| compound | symmetry | case | functional | remark | ωE (stiffest axis, all other atoms clamped) [1/cm] | Einstein wavenumber along the intermediate principal axis (all other atoms fixed) [1/cm] | lowest vibrational wavenumber from the single-atom partial Hessian (all other atoms frozen) [1/cm] |
|---|---|---|---|---|---|---|---|
| gallium mononitride | - | N(i)–N(i), charge 0, C1 symmetry, atom: one of the defect's two N, with 1 N and 2 Ga as neighbours | DFT (r2SCAN) | - | 1165 | 745 | 428 |
| zinc-blende SiGe | #216 | F(i)–O(i), an ordered alloy, charge +1, Cs symmetry, atom: the defect's F, with 1 Si and 1 Ge as neighbours | DFT (r2SCAN) | - | 576 | 253 | 158 |
| C-type yttrium sesquioxide | - | O(i)–O(i), charge 0, C1 symmetry, atom: the defect's O with the longer distance to its nearest O, with 1 O and 3 Y as neighbours | DFT (r2SCAN) | - | 681 | 482 | 304 |
| hafnium zirconate | #7 | H(i)–H(i), polar orthorhombic phase, Hf and Zr in alternate (001) planes, charge -2, C1 symmetry, atom: the defect's H with the longer distance to its nearest Zr, with 2 Zr, 1 Hf, 1 H and 4 O as neighbours | DFT (r2SCAN) | - | 1566 | 1344 | 988 |
| 4H-carborundum | #186 | B(Si)–P(Si), 4H polytype, charge 0, Cs symmetry, atom: the defect's B, with 4 C as neighbours | DFT (r2SCAN) | the defect has a further local mode, which wasn't calculated | 648 | 626 | 558 |
| indium monophosphide | - | Cd(In)–P(In), charge +1, Cs symmetry, atom: the defect's P, with 4 P as neighbours | DFT (r2SCAN) | further local modes may be missing | 331 | 317 | 315 |
| gallium monoarsenide | - | Zn(Ga)–Li(i), charge 0, C2v symmetry, atom: the defect's Li, with 4 As, 1 Zn and 5 Ga as neighbours | DFT (r2SCAN) | - | 384 | 360 | 344 |
| zinc monoxide | - | Li(Zn)–Li(i), charge 0, Cs symmetry, atom: the defect's Li with the longer distance to its nearest O, with 4 O, 1 Li and 3 Zn as neighbours | DFT (r2SCAN) | the structure may be metastable in r2SCAN | 618 | 416 | 412 |